[LAK with a full core hole on r²SCAN geometries] amorphous InGaZnO4 (a-InGaZnO4), O atom (neighbours Zn at 2.09 Å (which has 3 O), In at 2.10 Å (6 O), In at 2.25 Å (5 O), In at 2.33 Å (6 O); 2.57 Å from the defect) at an O vacancy (charge 0; the missing O was bonded to 1 In, 1 Ga and 2 Zn; nearest metals Zn at 1.5 Å, Ga at 2.0 Å, Zn at 2.3 Å, In at 2.9 Å and Ga at 3.3 Å), broadening = 1 eV, energy calibrated to expt. ZnO peak (remark: not checked against measurements; a learned potential made the glass): O K-edge XANES peak height (absolute cross section, peak 1 of 3) = 0.95 Mb, O K-edge absorption cross section at the 2nd of 3 peaks = 0.93 Mb, maximum cross-section of the 3rd of 3 peaks in the O K-edge absorption spectrum = 0.57 Mb